Simulation summary

compound, symmetry, functional, remark, ΔEf [eV per atom]
TaTiNbMo3, No. 11, PET-MAD-S 1.6 (machine-learned potential), -, -0.1
Cd3Zn3SSe5, No. 156, WC, doubtful: it includes the strain energy of another functional's geometry, -0.6
YGaI, No. 164, DFT-r2SCAN, doubtful: it includes the strain energy of another functional's geometry, -1.3
Y3O4Br, No. 123, MACE-MPA-0 (machine-learned potential), -, -3.3
Mg3Al, No. 139, PET-OMAD-S (machine-learned potential), -, 0.0
RbZnP, No. 187, DFT-HSE06, -, -0.5
Hf3Cr2C2N3, R3m, MACE-MPA-0 (machine-learned potential), -, -1.0
sodium hexafluorotitanate (Na2TiF6), No. 162, DFT-r2SCAN, -, -3.5
Mo2CrMn, No. 225, DFT-PBEsol, -, 0.1
CuInGeS4, I-4, PBEsol+D3, -, -0.5
PbGe9, No. 119, mBEEF, doubtful: it includes the strain energy of another functional's geometry, 0.1
Ag2CdSiO4, No. 82, DFT-PBEsol, -, -1.3